Relaxed structures from a DFT study of Si on B's site next to Si on B's site in BAs (F-43m)

They can include metastable forms and reference structures, such as a clean host or a free molecule. Learned potentials proposed many of the starting structures, and made any amorphous part.

A periodic cell (As128B126Si2, charge +2), relaxed in DD-r2SCAN (10.7% exact exchange):
256
Lattice="-9.5469 9.5469 9.5469 9.5469 -9.5469 9.5469 9.5469 9.5469 -9.5469" pbc="T T T"
As 10.743 8.339 -5.952
As 8.23 10.616 -5.838
B 9.549 4.756 -4.758
B 7.153 7.149 -4.762
B 11.941 7.151 -4.764
B 9.554 9.506 -4.726
B 7.117 11.944 -4.73
As 8.354 3.571 -3.573
As 5.961 5.959 -3.572
As 10.738 5.961 -3.574
As 8.347 8.325 -3.548
As 5.937 10.735 -3.55
B 9.547 2.383 -2.383
B 7.165 4.772 -2.385
B 11.93 4.772 -2.385
B 9.549 7.145 -2.37
B 4.772 7.163 -2.385
B 2.38 9.55 -2.381
B 7.156 9.545 -2.376
B 4.759 11.935 -2.37
As 8.355 1.192 -1.192
As 13.115 1.196 -1.197
As 5.976 3.582 -1.195
As 10.737 3.579 -1.192
As 15.456 3.613 -1.226
As 3.582 5.972 -1.193
As 8.354 5.96 -1.184
As 13.112 5.978 -1.195
As 5.964 8.352 -1.187
As 10.737 8.354 -1.188
As 3.571 10.74 -1.185
As 8.353 10.737 -1.187
As 1.193 13.121 -1.194
As 5.972 13.119 -1.189
As 3.607 15.483 -1.199
B 2.471 2.439 -0.052
B 9.545 0.004 0.004
B 7.165 2.388 -0.001
B 11.927 2.387 0
B 16.619 2.421 -0.034
B 4.795 4.793 -0.006
B 9.547 4.77 0.004
B 14.295 4.791 0
B 2.39 7.168 -0.004
B 7.166 7.164 0.001
B 0 9.549 0
B 4.772 9.549 0.002
B 2.382 11.932 0.005
B -0.001 14.31 0
B 2.427 16.662 0.008
As 8.355 -1.192 1.192
As 13.115 -1.197 1.196
As 1.444 1.193 1.193
As 5.977 1.193 1.193
As 10.737 1.193 1.193
As 15.483 1.193 1.193
As 3.622 3.609 1.195
As 8.355 3.579 1.194
As 13.115 3.584 1.191
As 1.194 5.984 1.193
As 5.979 5.977 1.194
As 10.737 5.967 1.193
As 3.581 8.359 1.194
As 8.355 8.356 1.194
As 1.19 10.74 1.193
As 5.966 10.74 1.193
As -1.194 13.121 1.196
As 3.581 13.122 1.193
As 1.195 15.496 1.194
As -1.317 17.772 1.318
B 9.547 -2.383 2.383
B 2.471 -0.052 2.439
B 7.165 -0.001 2.388
B 11.928 0 2.387
B 16.619 -0.034 2.421
Si -0.02 2.422 2.422
B 4.79 2.389 2.389
B 9.545 2.383 2.383
B 14.304 2.39 2.39
B 2.427 4.819 2.379
B 7.163 4.775 2.384
B 11.928 4.774 2.386
B -0.001 7.17 2.387
B 4.788 7.176 2.382
B 9.545 7.16 2.385
B -2.384 9.55 2.383
B 2.382 9.548 2.382
B 7.163 9.55 2.384
B 0 11.931 2.387
B 4.772 11.931 2.385
B -2.391 14.31 2.389
B 2.39 14.313 2.391
B 0.007 16.66 2.428
As 8.354 -3.573 3.571
As 5.976 -1.195 3.582
As 10.737 -1.192 3.579
As 15.456 -1.226 3.613
As 3.622 1.195 3.609
As 8.355 1.194 3.579
As 13.115 1.191 3.584
As 5.977 3.584 3.584
As 10.737 3.572 3.572
As 15.499 3.581 3.581
As -1.194 5.982 3.582
As 3.607 5.997 3.586
As 8.355 5.965 3.576
As 13.124 5.966 3.575
As 1.193 8.36 3.581
As 5.972 8.362 3.576
As -1.192 10.74 3.578
As 3.571 10.741 3.572
As -3.583 13.121 3.582
As 1.19 13.122 3.58
As -1.2 15.482 3.609
As 3.582 15.509 3.58
As 1.316 3.716 3.716
B 9.549 -4.758 4.757
B 7.165 -2.385 4.772
B 11.93 -2.385 4.772
B 4.795 -0.006 4.793
B 9.547 0.004 4.77
B 14.295 0 4.792
B 2.427 2.379 4.819
B 7.163 2.384 4.775
B 11.928 2.386 4.774
B -0.009 4.823 4.823
B 4.781 4.776 4.776
B 9.543 4.756 4.756
B 14.314 4.777 4.777
B -2.389 7.167 4.776
B 2.386 7.169 4.776
B 7.158 7.158 4.767
B 11.933 7.158 4.765
B -0.001 9.549 4.773
B 4.759 9.545 4.757
B -4.759 9.552 4.758
B -2.381 11.933 4.77
B 2.38 11.931 4.768
B 4.772 14.318 4.772
As 10.743 5.935 5.935
As 5.937 10.745 5.937
As 5.961 -3.572 5.959
As 10.738 -3.574 5.961
As 3.582 -1.193 5.972
As 8.354 -1.184 5.96
As 13.112 -1.195 5.978
As 1.195 1.193 5.984
As 5.979 1.194 5.977
As 10.737 1.193 5.967
As -1.194 3.582 5.982
As 3.608 3.586 5.997
As 8.355 3.576 5.965
As 13.124 3.575 5.966
As -3.577 5.965 5.965
As 1.196 5.999 5.999
As 5.97 5.969 5.969
As -1.192 8.358 5.968
As 3.577 8.359 5.967
As 8.353 8.352 5.952
As -3.568 10.74 5.957
As 1.19 10.74 5.966
As 3.565 13.129 5.956
B 7.153 -4.762 7.149
B 9.549 -2.37 7.145
B 9.538 7.111 7.111
B 7.117 9.537 7.117
B -4.752 11.94 7.141
B 4.748 11.934 7.142
B 11.94 -4.764 7.151
B 4.772 -2.385 7.163
B 2.39 -0.004 7.168
B 7.166 0.001 7.164
B -0.001 2.387 7.17
B 4.788 2.382 7.176
B 9.546 2.385 7.16
B -2.389 4.776 7.167
B 2.386 4.776 7.169
B 7.158 4.767 7.158
B 11.933 4.765 7.158
B -4.766 7.158 7.158
B -0.004 7.178 7.178
B 4.767 7.157 7.157
B -2.384 9.549 7.159
B 2.381 9.547 7.16
As 10.863 8.218 8.218
As 10.743 -5.952 8.339
As 8.347 -3.548 8.325
As -3.57 8.349 8.35
As -5.925 10.739 8.325
As 5.964 -1.187 8.352
As 10.737 -1.188 8.354
As 3.581 1.193 8.359
As 8.355 1.193 8.356
As 1.193 3.581 8.36
As 5.972 3.576 8.362
As -1.192 5.968 8.358
As 3.577 5.967 8.359
As 8.353 5.951 8.352
As 1.191 8.362 8.362
As 5.952 8.353 8.353
B 9.554 -4.726 9.506
B 7.156 -2.376 9.545
B 0 0 9.549
B 4.772 0.001 9.549
B -2.384 2.383 9.55
B 2.382 2.382 9.548
B -0.001 4.773 9.549
B 4.759 4.757 9.546
B 7.117 7.117 9.537
B -2.383 7.159 9.549
B 2.381 7.16 9.548
B -4.757 9.545 9.545
B 4.757 9.543 9.543
Si 9.527 9.512 9.512
B 2.38 -2.382 9.55
B 7.163 2.384 9.55
B -4.759 4.758 9.552
As 8.23 -5.838 10.616
As 5.937 -3.55 10.735
As 3.571 -1.185 10.74
As 8.353 -1.187 10.738
As 1.19 1.193 10.74
As 5.966 1.193 10.74
As -1.192 3.578 10.74
As 3.571 3.572 10.741
As 5.937 5.937 10.745
As -3.568 5.957 10.74
As 1.19 5.966 10.741
As -5.925 8.324 10.739
B 7.117 -4.73 11.944
B 4.759 -2.37 11.935
B 2.382 0.004 11.932
B 0 2.387 11.931
B 4.772 2.385 11.932
B -2.381 4.77 11.933
B 2.38 4.768 11.931
B -4.752 7.141 11.94
B 4.748 7.142 11.934
As 1.193 -1.194 13.121
As 5.972 -1.189 13.119
As -1.194 1.196 13.121
As 3.581 1.193 13.122
As -3.583 3.582 13.121
As 1.19 3.58 13.122
As 3.565 5.956 13.129
B -0.001 0 14.31
B -2.391 2.389 14.31
B 2.39 2.391 14.313
B 4.772 4.772 14.318
As 3.607 -1.199 15.484
As 1.194 1.193 15.496
As -1.2 3.609 15.482
As 3.582 3.58 15.509
B 2.427 0.008 16.662
B 0.007 2.428 16.66
As -1.317 1.318 17.772

A periodic cell (As128B126Si2, charge +1, net moment 1 μB), relaxed in DD-r2SCAN (10.7% exact exchange):
256
Lattice="-9.5469 9.5469 9.5469 9.5469 -9.5469 9.5469 9.5469 9.5469 -9.5469" pbc="T T T"
As 8.263 8.275 -8.263
B 9.552 7.13 -7.128
B 7.127 9.552 -7.127
As 13.124 5.964 -5.963
As 8.35 5.947 -5.947
As 5.946 8.352 -5.947
B 4.774 4.777 -4.774
B 9.549 4.762 -4.762
B 7.158 7.16 -4.768
B 4.763 9.547 -4.763
B 4.775 14.314 -4.776
As 3.578 3.59 -3.578
As 8.356 3.577 -3.573
As 13.12 3.583 -3.582
As 5.967 5.969 -3.576
As 10.739 5.967 -3.577
As 3.575 8.355 -3.575
As 8.353 8.353 -3.577
As 5.968 10.737 -3.579
As 3.586 13.112 -3.587
B 4.816 2.426 -2.389
B 9.548 2.385 -2.383
B 14.311 2.392 -2.39
B 2.386 4.785 -2.387
B 7.176 4.79 -2.386
B 11.931 4.776 -2.385
B 4.774 7.164 -2.387
B 9.551 7.165 -2.386
B 2.384 9.546 -2.385
B 7.162 9.547 -2.386
B 4.777 11.926 -2.387
B 2.392 14.298 -2.392
As 8.357 1.195 -1.191
As 13.123 1.195 -1.195
As 1.193 3.595 -1.193
As 5.995 3.611 -1.188
As 10.74 3.581 -1.193
As 3.583 5.976 -1.191
As 8.363 5.976 -1.192
As 1.193 8.356 -1.193
As 5.968 8.356 -1.194
As 3.579 10.737 -1.195
As 1.193 13.115 -1.193
As 5.981 13.109 -1.195
As 3.619 15.458 -1.195
As 1.193 17.54 -1.193
As 3.71 1.318 -1.06
B 4.823 -0.004 0.042
B 9.548 0.001 -0.002
B 14.314 0.001 -0.001
B 7.169 2.392 0.003
B 11.932 2.385 -0.003
B 16.664 2.426 0.003
B 2.433 2.479 0.047
B -0.001 4.785 0
B 4.795 4.804 0.004
B 9.549 4.776 -0.001
B 2.387 7.165 0.001
B 7.168 7.169 -0.001
B 0.002 9.546 -0.002
B 4.769 9.546 -0.005
B 2.386 11.927 0
B 7.166 11.924 -0.002
B -0.006 14.298 0.005
B 4.799 14.29 0.004
B 2.446 16.574 0.059
As 3.588 -1.2 1.202
As 8.357 -1.188 1.191
As 13.123 -1.194 1.193
As 5.997 1.2 1.224
As 10.741 1.19 1.189
As 15.504 1.193 1.192
As -1.192 3.59 1.192
As 3.618 3.648 1.232
As 8.36 3.583 1.195
As 13.124 3.577 1.186
As 1.195 5.976 1.197
As 5.981 5.984 1.196
As 10.741 5.967 1.19
As -1.189 8.355 1.188
As 3.579 8.356 1.193
As 8.355 8.358 1.19
As 1.191 10.737 1.192
As 5.959 10.738 1.184
As -1.2 13.112 1.2
As 3.581 13.115 1.195
As 1.191 15.458 1.233
As 1.326 1.318 1.324
B 4.779 -2.393 2.392
B 9.548 -2.378 2.379
B 14.315 -2.387 2.388
B 2.428 -0.004 2.436
B 7.176 -0.001 2.402
B 11.933 0 2.385
B -0.003 2.426 2.43
B 4.787 2.398 2.401
B 9.549 2.377 2.38
B 14.317 2.388 2.386
B -2.388 4.777 2.388
B 2.39 4.804 2.409
B 7.163 4.776 2.386
B 11.931 4.762 2.375
B -0.001 7.164 2.388
B 4.774 7.166 2.388
B 9.545 7.159 2.382
B -2.377 9.547 2.376
B 2.381 9.546 2.383
B 7.144 9.546 2.37
B -0.001 11.926 2.391
B 4.77 11.928 2.384
B -2.39 14.314 2.389
B 2.39 14.29 2.413
As 8.35 -3.563 3.566
As 13.123 -3.578 3.58
As 1.193 -1.194 3.592
As 5.97 -1.191 3.584
As 10.74 -1.191 3.579
As -1.192 1.193 3.589
As 3.61 1.2 3.61
As 8.363 1.191 3.587
As 13.126 1.19 3.579
As -3.578 3.577 3.577
As 1.198 3.611 3.609
As 5.977 3.587 3.59
As 10.742 3.562 3.566
As 13.13 5.947 3.56
As -1.19 5.969 3.581
As 3.583 5.984 3.595
As 8.356 5.964 3.576
As -3.56 8.352 3.56
As 1.192 8.356 3.582
As 5.963 8.356 3.577
As -1.193 10.737 3.582
As 3.57 10.738 3.573
As 8.322 10.747 3.55
As -3.583 13.124 3.583
As 1.191 13.109 3.595
As 5.956 13.134 3.57
B 9.543 4.743 4.748
B 11.928 7.129 4.742
B 9.505 9.543 4.724
B -4.741 9.552 4.741
B 4.769 -4.771 4.775
B 9.543 -4.743 4.752
B 2.388 -2.388 4.778
B 7.159 -2.381 4.773
B 11.933 -2.382 4.773
B 0 0.001 4.78
B 4.788 -0.001 4.79
B 9.551 -0.001 4.777
B -2.386 2.388 4.776
B 2.39 2.392 4.783
B 7.163 2.381 4.777
B 11.934 2.379 4.769
B 0 4.79 4.79
B 4.772 4.776 4.777
B -2.382 7.16 4.772
B 2.385 7.169 4.782
B 7.154 7.154 4.768
B 0 9.547 4.776
B 4.756 9.546 4.758
B -2.384 11.935 4.775
B 2.384 11.924 4.78
B 7.145 11.945 4.759
As 8.315 -5.899 5.929
As 10.742 5.911 5.927
As -5.877 8.275 5.877
As 5.936 10.747 5.936
As 5.952 -3.563 5.964
As 10.738 -3.571 5.964
As 3.578 -1.188 5.971
As 8.354 -1.191 5.967
As 1.195 1.195 5.971
As 5.973 1.191 5.977
As 10.742 1.19 5.968
As -1.187 3.577 5.97
As 3.581 3.583 5.974
As 8.352 3.568 5.966
As -3.561 5.947 5.964
As 1.194 5.976 5.977
As 5.962 5.964 5.97
As 8.345 8.347 5.958
As -1.191 8.353 5.967
As 3.576 8.358 5.969
As -3.571 10.74 5.968
As 1.192 10.737 5.972
B 9.5 -7.068 7.114
B 9.487 7.027 7.101
B 7.11 9.543 7.119
B 7.138 -4.743 7.157
B 4.765 -2.378 7.162
B 9.546 -2.382 7.16
B 2.384 0.001 7.162
B 7.163 -0.001 7.165
B 0.003 2.385 7.161
B 4.766 2.377 7.163
B 9.546 2.38 7.16
B 7.134 4.743 7.157
B -2.376 4.762 7.162
B 2.385 4.776 7.163
B -4.742 7.129 7.166
B 0 7.165 7.165
B 4.768 7.159 7.159
B -2.381 9.548 7.161
B 2.385 9.548 7.162
Si -7.231 9.599 7.23
As 8.223 10.865 8.221
As 5.938 -5.936 8.348
As 3.57 -3.57 8.353
As 8.35 -3.571 8.352
As 1.193 -1.19 8.354
As 5.965 -1.191 8.354
As -1.189 1.19 8.353
As 3.575 1.19 8.355
As 8.354 1.19 8.356
As 1.193 3.581 8.354
As 5.952 3.562 8.356
As 8.314 5.911 8.356
As -1.191 5.966 8.353
As 3.577 5.967 8.354
As -3.568 8.353 8.354
As 1.193 8.357 8.354
As 5.954 8.353 8.354
B 4.756 -4.757 9.547
B 2.381 -2.382 9.546
B 7.159 -2.382 9.547
B 0.002 0.001 9.546
B 4.771 0 9.547
B 2.383 2.385 9.546
B 7.156 2.379 9.548
B 0.001 4.776 9.545
B 4.761 4.762 9.545
B 7.128 7.13 9.542
B -2.382 7.159 9.549
B 2.385 7.165 9.542
Si -9.477 9.599 9.477
As 5.966 -3.578 10.737
As 3.579 -1.194 10.737
As 1.191 1.195 10.737
As 5.965 1.19 10.74
As -1.195 3.583 10.734
As 3.572 3.577 10.738
As 5.946 5.947 10.743
As -3.577 5.964 10.738
As 1.192 5.976 10.731
B 4.774 -2.387 11.929
B 2.386 0.001 11.928
B -0.004 2.392 11.925
B 4.772 2.388 11.931
B -2.386 4.776 11.93
B 2.386 4.79 11.917
As 1.193 -1.194 13.115
As 3.578 1.193 13.118
As 1.187 3.611 13.099
B 2.389 2.426 14.278
As 1.06 1.318 15.384

A periodic cell (As128B126Si2), relaxed in DD-r2SCAN (10.7% exact exchange):
256
Lattice="-9.5469 9.5469 9.5469 9.5469 -9.5469 9.5469 9.5469 9.5469 -9.5469" pbc="T T T"
B 9.533 9.544 -9.531
B 9.541 7.158 -7.158
As 8.35 5.965 -5.966
As 10.735 8.351 -5.969
As 8.346 10.739 -5.974
B 4.774 4.774 -4.775
B 7.153 7.159 -4.779
B 11.929 7.158 -4.778
B 4.778 9.548 -4.779
B 9.533 9.546 -4.786
B 7.157 11.933 -4.775
B 4.773 14.317 -4.766
As 3.585 3.584 -3.575
As 8.349 3.582 -3.575
As 5.967 5.966 -3.581
As 10.735 5.965 -3.585
As 3.59 8.353 -3.591
As 8.341 8.354 -3.591
As 5.964 10.741 -3.581
As 3.582 13.125 -3.575
B 9.546 2.387 -2.384
B 2.391 4.774 -2.39
B 7.159 4.779 -2.38
B 11.931 4.772 -2.39
B 4.775 7.16 -2.39
B 9.528 7.16 -2.406
B 7.156 9.547 -2.39
B 4.772 11.929 -2.38
B 2.385 14.32 -2.384
B 4.77 2.426 -2.338
As 3.576 1.196 -1.175
As 8.361 1.202 -1.173
As 1.204 3.568 -1.201
As 5.969 3.604 -1.165
As 10.74 3.581 -1.193
As 15.517 3.552 -1.227
As 3.585 5.966 -1.195
As 8.351 5.971 -1.194
As 5.966 8.354 -1.195
As 10.711 8.358 -1.227
As 3.581 10.736 -1.194
As 8.346 10.741 -1.195
As 5.962 13.104 -1.165
As 3.57 15.505 -1.173
As 1.169 17.897 -1.165
B 4.772 0 0.011
B 9.553 0.003 0.013
B 14.322 0 -0.001
B 2.389 2.384 0.009
B 7.162 2.394 0.013
B 11.935 2.387 -0.001
B 16.709 2.38 -0.006
B 14.317 4.73 -0.039
B 4.775 4.786 0.016
B 9.545 4.776 -0.001
B 2.392 7.157 -0.006
B 7.159 7.163 -0.001
B 11.889 7.158 -0.039
B 0.042 9.549 -0.039
B 4.772 9.544 -0.001
B 9.539 9.55 -0.006
B 2.386 11.931 -0.001
B 7.156 11.921 0.016
B 4.769 14.313 0.013
B 2.378 16.704 0.013
As 3.579 -1.197 1.199
As 8.352 -1.19 1.2
As 13.135 -1.192 1.2
As 17.89 -1.195 1.2
As 1.197 1.184 1.198
As 5.969 1.194 1.2
As 10.743 1.197 1.199
As 15.512 1.193 1.191
As -1.165 3.554 1.187
As 3.588 3.575 1.198
As 8.356 3.585 1.199
As 13.126 3.578 1.194
As 1.218 5.937 1.187
As 5.967 5.976 1.2
As 10.736 5.967 1.194
As 3.579 8.354 1.191
As 8.352 8.353 1.191
As 1.195 10.74 1.194
As 5.964 10.731 1.2
As -1.195 13.13 1.194
As 3.575 13.123 1.199
As 1.188 15.51 1.199
B 4.772 -2.387 2.39
B 9.543 -2.381 2.389
B 14.325 -2.386 2.385
B 2.388 -0.005 2.389
B 7.159 0 2.39
B 11.937 0.002 2.388
B 16.7 -0.001 2.385
B 0.012 2.372 2.387
B 4.777 2.384 2.389
B 9.544 2.385 2.391
B 14.32 2.386 2.385
B -2.35 4.729 2.386
B 2.4 4.76 2.387
B 7.161 4.778 2.388
B 11.926 4.767 2.391
B 0.043 7.122 2.386
B 4.773 7.166 2.385
B 9.545 7.161 2.384
B 2.386 9.546 2.385
B 7.158 9.541 2.385
B 0.005 11.94 2.39
B 4.77 11.929 2.388
B 2.387 14.322 2.391
As 5.966 -1.193 3.579
As 10.743 -1.191 3.578
As 15.512 -1.193 3.578
As 3.578 1.194 3.578
As 8.352 1.193 3.578
As 13.128 1.195 3.581
As 1.192 3.58 3.579
As 5.968 3.584 3.578
As 10.736 3.577 3.577
As 15.511 3.578 3.579
As -1.195 5.967 3.592
As 3.58 5.973 3.573
As 8.354 5.969 3.581
As 13.121 5.962 3.575
As 1.195 8.355 3.579
As 5.966 8.354 3.578
As 10.736 8.352 3.579
As -1.19 10.745 3.575
As 3.577 10.738 3.581
As 8.351 10.735 3.573
As -3.58 13.13 3.579
As 1.195 13.13 3.577
As 5.963 13.123 3.578
As -3.581 8.354 4.146
B 7.16 -2.388 4.769
B 11.945 -2.386 4.76
B 4.771 0.001 4.769
B 9.549 0.003 4.769
B 2.382 2.39 4.766
B 7.162 2.39 4.769
B 11.935 2.39 4.773
B 0 4.773 4.781
B 4.773 4.786 4.76
B 9.549 4.776 4.773
B 2.386 7.162 4.772
B 7.16 7.166 4.768
B 11.929 7.161 4.781
B 0.002 9.546 4.782
B 4.771 9.542 4.768
B 9.545 9.545 4.772
B -2.389 11.937 4.781
B 2.382 11.931 4.773
B 7.158 11.921 4.76
B -0.004 14.317 4.773
B 4.77 14.317 4.769
B -2.307 7.08 4.98
B -4.855 9.627 4.98
As 10.758 -3.583 5.944
As 1.173 1.196 5.944
As 3.576 3.6 5.944
As 5.966 -3.585 5.957
As 3.574 -1.193 5.957
As 8.357 -1.194 5.957
As 5.965 1.198 5.957
As 10.743 1.195 5.962
As -1.2 3.577 5.972
As 8.354 3.584 5.962
As -3.583 5.906 6.046
As 1.196 5.973 5.972
As 5.965 5.978 5.956
As 10.737 5.97 5.972
As -6.028 8.352 6.046
As -1.134 8.355 6.046
As 3.578 8.355 5.966
As 8.353 8.352 5.966
As 1.194 10.737 5.972
As 5.966 10.729 5.956
As -3.58 10.801 6.046
As 3.577 13.123 5.962
B 7.165 -4.802 7.121
B 9.574 -2.392 7.121
B 2.357 0.006 7.121
B 11.95 0 7.142
B 4.766 2.415 7.121
B 7.159 4.791 7.141
B 4.772 11.916 7.141
B 4.773 -2.386 7.15
B 7.158 -0.001 7.15
B -0.007 2.386 7.157
B 9.547 2.388 7.156
B -2.386 4.734 7.209
B 2.386 4.779 7.157
B -4.783 7.152 7.193
B 0.038 7.158 7.209
B 4.772 7.163 7.157
B 9.541 7.16 7.167
B -7.2 9.549 7.209
B 2.39 9.547 7.167
B 7.159 9.544 7.157
B -2.38 9.555 7.193
As 3.58 -3.579 8.345
As 8.398 -3.626 8.266
As 5.965 -1.193 8.344
As 10.767 -1.198 8.32
As 3.533 1.239 8.266
As 8.351 1.193 8.345
As 1.18 3.592 8.346
As 5.961 3.608 8.32
As 10.738 3.579 8.354
As -1.192 5.964 8.372
As 3.578 5.973 8.352
As 8.348 5.969 8.353
As -3.581 8.354 8.37
As 1.215 8.357 8.382
As 5.966 8.354 8.352
As 3.583 10.739 8.353
As 8.353 10.734 8.352
B 7.23 -2.458 9.431
B 4.701 0.071 9.431
B 9.561 -4.789 9.53
B 2.37 2.402 9.53
B 7.16 2.431 9.508
B 4.769 4.781 9.541
B 9.543 4.774 9.546
B 7.156 7.16 9.546
B -0.005 4.777 9.556
B -2.388 7.16 9.558
B 2.398 7.163 9.563
As 6.103 -3.713 10.602
As 8.485 -1.331 10.602
As 3.446 -1.056 10.602
As 5.828 1.327 10.602
As 1.166 1.223 10.734
As -1.204 3.585 10.745
As 3.549 3.606 10.734
As -3.585 5.967 10.746
As 1.187 5.976 10.745
As 5.966 5.967 10.738
Si 5.08 -2.079 11.8
Si 6.85 -0.308 11.8
B 2.341 0.038 11.933
B -0.016 2.4 11.934
B 4.734 2.431 11.933
B -2.393 4.776 11.936
B 2.372 4.788 11.934
B 7.158 4.774 11.932
As 3.579 1.193 13.139
As 1.192 3.58 13.126
As -5.968 5.967 13.125
As -1.194 5.966 13.125
As 3.585 5.968 13.12
B 2.385 2.388 14.328
B 0.002 4.77 14.313
As 1.189 1.188 15.519
As -1.192 3.561 15.491
B -0.002 2.381 16.704
